| Formula | Case | Functional | Remark | Result |
|---|---|---|---|---|
| dried amorphous SiO₂ surface exposing strained Si sites (free OH density 1.4 nm⁻²) | MoCl5 adsorbed on a full inhibitor layer of butanethiol (bound by BuSH → C4H9S* + H*; 0.7 per nm²), 1.45 nm² supercell, gas pressure 10 Pa | transition-state theory on HSE06-D3(BJ)//r2SCAN+rVV10 | not checked against measurements; one patch of a glass that a learned potential made; the slab has a lower form; with estimated vibrations | common logarithm of the fraction of sites occupied by the intact molecule at equilibrium at 400 °C, disregarding reactions -7.1 |
| amorphous Si3N4 with 4.3 NH2 and 4.3 NH per nm² | (ethylcyclopentadienyl)(pyrrolyl)ruthenium adsorbed on a full inhibitor layer of acetylacetone (enol) (bound by Hacac + NH2* → C5H7O2* + NH3; 3.4 per nm²), 1.16 nm² cell, gas at 10 Pa | transition-state theory on HSE06-D3(BJ)//r2SCAN+rVV10 | not checked against measurements; one patch of a glass that a learned potential made; the slab has a lower form; with estimated vibrations | common logarithm of the fraction of sites occupied by the intact molecule at equilibrium at 250 °C, disregarding reactions -7.8 |
| (1̄11) facet of monoclinic HfO₂ bearing 2.3 terminal and 2.3 bridging hydroxyl (OH) groups per square nanometer | (dimethylamino)trimethylsilane adsorbed, 1.31 nm² supercell, gas pressure 10 Pa | transition-state theory on HSE06-D3(BJ)//r2SCAN+rVV10 | not checked against measurements | common logarithm of the fraction of sites occupied by the intact molecule at equilibrium at 250 °C, disregarding reactions -4.2 |
| bare W(110) | MoCl5 adsorbed on a full inhibitor layer of butylphosphonic acid (bound by BuPO3H2 → PC4H10O3* + ½ H2; 5.4 per nm²), 1.48 nm² cell, gas at 10 Pa | transition-state theory on r2SCAN+rVV10 | not checked against measurements; each molecule is taken to wait as the bound ion; the adsorbed precursor is ionized, so this holds only at about one per cell; with estimated vibrations | common logarithm of the fraction of sites occupied by the intact molecule at equilibrium at 400 °C, disregarding reactions 0.0 |
| clean (0001) surface of ruthenium | bis(2,4-dimethylpentadienyl)ruthenium adsorbed on a full inhibitor layer of butanethiol (bound by BuSH → C4H9S* + ½ H2; 5.7 per nm²), less one molecule per cell,, 1.57 nm² supercell, gas pressure 10 Pa | transition-state theory on optB88-vdW//r2SCAN+rVV10 | not checked against measurements; with estimated vibrations | common logarithm of the fraction of sites occupied by the intact molecule at equilibrium at 250 °C, disregarding reactions -7.5 |
| clean (110) surface of molybdenum | HfCl4 adsorbed on a full inhibitor layer of aniline (bound by aniline → C6H6N* + ½ H2; 2.6 per nm²), less one molecule per cell,, 1.54 nm² supercell, gas pressure 10 Pa | transition-state theory on r2SCAN+rVV10 | not checked against measurements; with estimated vibrations | common logarithm of the fraction of sites occupied by the intact molecule at equilibrium at 250 °C, disregarding reactions 0.0 |
| amorphous Al₂O₃ surface bearing 7.2 OH groups per nm² | (dimethylamino)dimethyl(3,3,3-trifluoropropyl)silane adsorbed, 1.11 nm² supercell, gas pressure 10 Pa | transition-state theory on rev-vdW-DF2//r2SCAN+rVV10 | not checked against measurements; one patch of a glass that a learned potential made; the slab has a lower form | common logarithm of the fraction of sites occupied by the intact molecule at equilibrium at 250 °C, disregarding reactions -6.5 |